## BiHInRb (R3m, #160), neutral Bi vacancy, 32-atom supercell
r²SCAN results
remark: doubtful: the moment doesn't fit the electron count, so bands are partly filled on this k-mesh
net spin moment of the cell: 0.556 μB
largest spin moment on one atom: 0.020 μB

## Ag16Ca6N (Im-3m, #229), Hf dopant on a Ca site, 1 in every 12 substituted
GGA-PBEsol results
substitution energy: 0.99 eV

## α-GaBr2 (Pnna), (001) surface, 15.0 Å film
r²SCAN results
surface energy: 0.05 J/m²

## MnTiW2 (F-43m, #216)
r²SCAN results
density of states within about 0.2 eV of the Fermi level: 0.643 states/eV per atom
mean Fermi velocity: 4.385 10⁵ m/s
shear modulus (Hill average): 100.4 GPa
Young's modulus (Hill average): 265.8 GPa
elastic constant C11: 430.1 GPa
elastic constant C12: 162.8 GPa